With DFT (LDA), we obtain for an atomically thin sheet of NbMoSe$_4$ (Pmma) (1-layer-thick film) a density of states within about 0.2 eV of the Fermi level of 0.688 states/eV per atom.